[r²SCAN] AlZn₂PtY (Imm2): avg. Bader charge (Y) = 1.79 e, avg. Bader charge (Pt) = -2.27 e, avg. Bader charge (Zn) = -0.46 e, avg. Bader charge (Al) = 1.39 e
[r²SCAN] RhRuMnTi (F4̄3m): magnetic moment = 0.0 μB/atom
[r²SCAN] BaSnS₂O₈ (P3̄): r2SCAN gap without SOC = 4.22 eV
[r2SCAN+rVV10] TcNa₃Br₇ (Cm): m_e* (DOS) = 6.6 m_0, CB effective density of states at 300 K = 4.3e+20 per cm³, splitting between the lowest CB and the next like-spin CB = 0.00 eV, effective mass of a hole (m*_h) = 24 m_0, valence-band density-of-states effective mass = 11 m_0, effective density of states in the valence band at 300 K = 9.2e+20 per cm³